Compound	Symmetry	Method	Result
Ni<sub>2</sub>PuSi<sub>2</sub>	I4/mmm, no. 139	LDA	formation energy from the elements -0.75 eV per atom
Ni<sub>2</sub>Ru<sub>5</sub>Si<sub>2</sub>Ge<sub>2</sub>	P3m1, no. 156	PBEsol	cell parameter a 4.073 Å; unit-cell parameter c 10.21 Å; density 9.329 g/cm3; mean nearest-neighbour distance 2.449 Å